DFT results

Within DFT (r2SCAN), Na2Pd3S4 [Fddd] is found to have an electron effective mass of 0.94 m0.